Simulation summary

cubic LiBeSb (F-43m, #216) by r2SCAN -> highest conduction- or valence-band effective mass m* in any direction 0.31 mₑ
monoclinic Li2In2GeSe6 (Cc, #9) by r2SCAN+rVV10 -> highest conduction- or valence-band effective mass m* in any direction 1.87 mₑ
KTlBi2S4 (P2/m) by r2SCAN -> highest conduction- or valence-band effective mass m* in any direction 0.46 mₑ